{"compound": "film of Nb2Se(001) on NaTmS2(10-14)", "method": "r2SCAN+rVV10", "minimum distance across the interface d_min [Å]": 2.67, "interface dipole barrier [eV]": 0.04}
{"compound": "Pm-3m MgAg(110) on I-42m Cu2HgGeS4(001)", "method": "r2SCAN+rVV10", "minimum distance across the interface d_min [Å]": 2.55, "interface dipole barrier [eV]": -0.18}
{"compound": "film of PtTe2(0001) on MgB7(001)", "method": "r2SCAN+rVV10", "minimum distance across the interface d_min [Å]": 2.27, "interface dipole barrier [eV]": 0.60}
{"compound": "P42/n Zr3Ge(110) on Pnma GdScO3(100)", "method": "r2SCAN+rVV10", "minimum distance across the interface d_min [Å]": 2.06, "interface dipole barrier [eV]": 1.32}
{"compound": "film of ScAs(100) on CaGa4O7(110)", "method": "r2SCAN+rVV10", "minimum distance across the interface d_min [Å]": 1.99, "interface dipole barrier [eV]": 0.54}
{"compound": "film of LaZn(110) on rhombohedral LaAlO3(11-20)", "method": "r2SCAN+rVV10", "minimum distance across the interface d_min [Å]": 2.31, "interface dipole barrier [eV]": 0.22}
{"compound": "film of PdCoO2(0001) on La2Pd2O5(110)", "method": "r2SCAN+rVV10", "minimum distance across the interface d_min [Å]": 2.00, "interface dipole barrier [eV]": 3.47}
{"compound": "film of HfB12(100) on La2SiO5(100)", "method": "r2SCAN+rVV10", "minimum distance across the interface d_min [Å]": 1.44, "interface dipole barrier [eV]": 2.44}
{"compound": "Fm-3m YB12(100) on Fm-3m KF(100)", "method": "r2SCAN+rVV10", "minimum distance across the interface d_min [Å]": 2.30, "interface dipole barrier [eV]": 2.54}
{"compound": "film of Ti5Si3(10-10) on Dy2O3(110)", "method": "r2SCAN+rVV10", "minimum distance across the interface d_min [Å]": 1.92, "interface dipole barrier [eV]": 2.56}
{"compound": "film of ScNi2(100) on ScAlCO(01-12)", "method": "r2SCAN+rVV10", "minimum distance across the interface d_min [Å]": 1.85, "interface dipole barrier [eV]": 0.87}
{"compound": "Fm-3m CoSi2(111) on Fdd2 PdF4(110)", "method": "r2SCAN+rVV10", "minimum distance across the interface d_min [Å]": 1.59, "interface dipole barrier [eV]": -3.38}
{"compound": "P-421c Pd4S(100) on R-3m KErS2(10-14)", "method": "r2SCAN+rVV10", "minimum distance across the interface d_min [Å]": 2.34, "interface dipole barrier [eV]": 1.23}
{"compound": "film of VTc(111) on Ca2PI(0001)", "method": "r2SCAN+rVV10", "minimum distance across the interface d_min [Å]": 2.81, "interface dipole barrier [eV]": -0.14}
{"compound": "film of TaB2(10-12) on CaHI(001)", "method": "r2SCAN+rVV10", "minimum distance across the interface d_min [Å]": 2.91, "interface dipole barrier [eV]": 0.61}
{"compound": "film of LaCd(110) on ScAlN2(110) [wurtzite (10-10)]", "method": "r2SCAN+rVV10", "minimum distance across the interface d_min [Å]": 2.30, "interface dipole barrier [eV]": 0.88}
{"compound": "film of LaNi2(111) on WSe2(0001)", "method": "r2SCAN+rVV10", "minimum distance across the interface d_min [Å]": 2.43, "interface dipole barrier [eV]": -0.84}
{"compound": "film of Hf(0001) on BaZnO2(0001)", "method": "r2SCAN+rVV10", "minimum distance across the interface d_min [Å]": 2.04, "interface dipole barrier [eV]": 2.19}
{"compound": "film of Ir2P(100) on TbN(100)", "method": "r2SCAN+rVV10", "minimum distance across the interface d_min [Å]": 2.19, "interface dipole barrier [eV]": 2.09}
{"compound": "P63/mmc Nb2AlC(0001) on Fm-3m MgO(100)", "method": "r2SCAN+rVV10", "minimum distance across the interface d_min [Å]": 2.56, "interface dipole barrier [eV]": 2.67}
{"compound": "film of TiIr3(110) on Sc2Se3(001)", "method": "r2SCAN+rVV10", "minimum distance across the interface d_min [Å]": 2.58, "interface dipole barrier [eV]": 0.22}
{"compound": "Fm-3m NiSi2(111) on Fm-3m LuN(100)", "method": "r2SCAN+rVV10", "minimum distance across the interface d_min [Å]": 1.83, "interface dipole barrier [eV]": 1.95}
{"compound": "film of PtSi(011) on BaWO4(101)", "method": "r2SCAN+rVV10", "minimum distance across the interface d_min [Å]": 1.74, "interface dipole barrier [eV]": 3.45}
{"compound": "Fm-3m HfN(100) on F-43m LiZnN(100)", "method": "r2SCAN+rVV10", "minimum distance across the interface d_min [Å]": 2.00, "interface dipole barrier [eV]": -0.49}